compound, symmetry, case, theory, result
AuNiCr2, P4/mmm, -1.2% uniaxial strain along [110], rev-vdW-DF2, mean density of states in a window of roughly ±0.4 eV centred on E_F 1.059 states/eV per atom; maximum spin magnetic moment on a single atom 2.053 μ_B
UNaK2F6, Fm-3m, -, PBEsol+U, net magnetic moment μ 0.29 μB per atom